Computed values

Q: What does r²SCAN+rVV10 give for a ZrSiSe(001)/Cs2S(100) stack?
A: The shortest distance across the interface is 3.82 Å and the interfacial dipole is 3.00 eV.

Task: estimate the r²SCAN+rVV10 result for P63/mmc Ti(0001) on R-3m B6P(0001).
Answer: shortest distance across the interface 2.32 Å and interfacial dipole -0.23 eV

Task: estimate the r²SCAN+rVV10 with HSE06 band edges result for Hf(10-10) on Se(10-10) (remark: this method failed a lab check: a barrier's change between two metals on one substrate).
Answer: n-type Schottky barrier 1.14 eV and p-type Schottky barrier 0.43 eV

Q: What does r²SCAN+rVV10 with HSE06 band edges give for a CrSBr(001)/CaMgC2O6(10-11) heterostructure?
A: The valence band offset ΔE_v (positive if lower in CaMgC2O6) is 0.33 eV and the conduction band offset ΔE_c (positive if lower in CaMgC2O6) is -5.13 eV.